Compound; Symmetry; Case; Method; Remark; Smallest-magnitude principal value of the ¹⁷O hyperfine tensor [MHz]; Intermediate-magnitude principal value of the ¹⁷O hyperfine tensor [MHz]; Largest-magnitude principal value of the ¹⁷O hyperfine tensor [MHz]; Core contribution to the ¹⁷O Fermi contact term [MHz]
quartz (SiO2); P3221; Ge_Si–C_Si complex, charge -1, spin 1/2, about C1 symmetry, nucleus: O with 1 Si at 1.58 Å and 1 Ge at 1.80 Å, 1.8 Å from the atom with the most spin; HSE; this charge is never the stable one; -61.7; -61.9; -74.0; 1.62
polar orthorhombic HfO2; Pca21; Si_Hf center, charge +1, spin 1/2, about C1 symmetry, nucleus: O with 1 Si at 1.87 Å and 2 Hf at 2.10 to 2.23 Å, 2.23 Å from the atom with the most spin; HSE; the electron may be partly the host's own; -8.20; -8.82; -131; 34.7
ZnO; -; vanadium at the Zn position, charge +2, spin 1/2, about Cs symmetry, nucleus: O with 1 V at 1.80 Å and 3 Zn at 2.10 to 2.17 Å, 1.8 Å from the atom with the most spin; HSE; -; -7.08; 7.87; 9.77; -1.07
GaN; -; V_Ga–O_N complex, charge +1, spin 3/2, about Cs symmetry, nucleus: O with 3 Ga at 1.91 to 1.92 Å, part of the defect, 3.57 Å from the atom with the most spin; HSE; "a state with opposed spins is lower; the ground state is unsure"; -0.17; -0.26; -2.28; 0.60
InGaZnO4; P2/m; interstitial F, Ga and Zn ordered in rows, charge +2, spin 3/2, about Cs symmetry, nucleus: O with 1 Ga at 1.90 Å and 2 Zn at 1.98 to 2.02 Å, 6.61 Å from the atom with the most spin, mean of 2 alike; HSE; -; -0.41; -0.51; -57.9; 16.5
ZrSiO4; I41/amd; vacancy of Si, charge -3, spin 1/2, about Cs symmetry, nucleus: O with 2 Zr at 1.91 to 1.98 Å, 2.62 Å from the atom with the most spin; HSE; this charge is never the stable one; -3.61; -4.04; -12.9; 2.07
beta-Ga2O3; C2/m; V_Ga–Si_Ga complex, charge -1, spin 1/2, on the Ga site with 4 O at a mean 1.84 Å and the Ga site with 4 O at a mean 1.84 Å, about Cs symmetry, nucleus: O with 3 Ga at 2.01 to 2.07 Å, with the most spin; HSE; this charge is never the stable one; 76.7; 77.3; -307; 110
monoclinic ZrO2; P21/c; Fe on Zr's site, charge 0, spin 2, about C1 symmetry, nucleus: O with 3 Zr at 2.10 to 2.20 Å and 1 Fe at 2.31 Å, 2.31 Å from the atom with the most spin; HSE; the ground state is unsure; -6.70; -6.97; -15.2; 1.72